Simulation summary

When an O atom (bonded to 2 In and 2 Zn; to 2 In and 3 Zn without the defect; 2.44 Å from the defect) at an O vacancy (charge +2; the missing O was bonded to 3 In; nearest metals In at 2.1 Å, In at 2.3 Å, In at 2.9 Å, Zn at 2.9 Å and Zn at 3.1 Å) in amorphous In-Zn oxide (In:Zn = 1:5) is calculated with DFT (r2SCAN) (remark: not checked against measurements; a learned potential made the glass; includes a lasting rearrangement of the glass; without the cell's charged background, about 0.2 eV higher per unit of positive charge; with the core hole its sign may differ), the initial-state chemical shift of the O 1s binding energy from its mean in the defect-free film is -0.09 eV and the ΔE$_{B}$(O 1s, initial state) with respect to the same site in the defect-free cell is -0.08 eV.

When an O atom (bonded to 1 In, 1 Ga and 2 Zn; 3.06 Å from the defect) at interstitial H (charge +1; as a hydroxyl; nearest metals In at 2.6 Å, Zn at 2.6 Å, In at 2.6 Å, Ga at 2.7 Å and Zn at 2.9 Å) in amorphous InGaZnO4 (cooled at 3 K/ps) is calculated with DFT (r2SCAN) (remark: not checked against measurements; a learned potential made the glass; includes a lasting rearrangement of the glass; without the cell's charged background, about 0.2 eV higher per unit of positive charge; with the core hole its sign may differ), the initial-state chemical shift of the O 1s binding energy from its mean in the defect-free film is 0.23 eV and the ΔE$_{B}$(O 1s, initial state) with respect to the same site in the defect-free cell is 0.08 eV.

When the model's only O atom bonded to two Si and one Zn in the amorphous SiO2 in a stack of a-SiO$_{2}$/a-InGaZnO$_{4}$ stack (model 2) is calculated with PBEsol on HSE06 geometries (remark: atoms' shifts narrowly missed their lab check; one small model of the interface; includes this model's interface dipole), the O 1s ΔBE (initial state) vs. the a-InGaZnO$_{4}$ interior average is 0.99 eV.

We ran DFT (r2SCAN) on an O atom (bonded to 3 In and 1 Zn; 3.13 Å from the defect) at an O vacancy holding two H (charge 0; as two H on metals; the missing O was bonded to 3 In and 1 Zn; nearest metals In at 1.9 Å, In at 2.5 Å, In at 2.5 Å, Zn at 2.6 Å and In at 3.6 Å) in amorphous mixed oxide of indium, gallium and zinc in the atomic proportions 5:1:3 (remark: not checked against measurements; a learned potential made the glass; with the core hole its sign may differ) and found that its initial-state chemical shift of the O 1s binding energy from its mean in the defect-free film is 0.33 eV and its ΔE$_{B}$(O 1s, initial state) with respect to the same site in the defect-free cell is 0.08 eV.